Br in place of one Ru atom in the top plane of the Ru(10-10) surface, Br relaxes off the site
functional: RPBE on rescaled rev-vdW-DF2 geometries
remark: the same calculation in rev-vdW-DF2 missed its lab check on pure metals; metastable, as the impurity lies lower away from the site
incorporation energy of Br in place of Ru (Br supplied by gaseous HBr minus ½ H₂, displaced atom going to crystalline Ru): -0.38 eV
energy of segregation from the corresponding site 4.6 Å deep to this site (negative if favorable): -5.22 eV

Si/Ti-terminated Ti₅Si₃(0001) with one Ti atom 3.8 Å below the surface replaced by Ru
functional: r2SCAN+rVV10 on rescaled rev-vdW-DF2 geometries
remark: the same calculation in rev-vdW-DF2 missed its lab check on pure metals; the slab may have a lower magnetic state
substitution energy of Ru for Ti relative to bulk Ru and bulk Ti: -0.15 eV

one F atom filling a single Si vacancy 5.4 Å beneath the Sc-terminated (010) facet of ScSi, axes c < a < b, F relaxes off the site
functional: r2SCAN+rVV10 on rescaled rev-vdW-DF2 geometries
remark: the same calculation in rev-vdW-DF2 missed its lab check on pure metals
incorporation energy of F in place of Si (F supplied by gaseous HF minus ½ H₂, displaced atom going to crystalline Si): 0.17 eV

substitutional Ag impurity at a lattice site 4.4 Å beneath the (110) surface of Mo
functional: RPBE on rescaled rev-vdW-DF2 geometries
remark: the same calculation in rev-vdW-DF2 missed its lab check on pure metals
substitution energy of Ag for Mo relative to bulk Ag and bulk Mo: 1.94 eV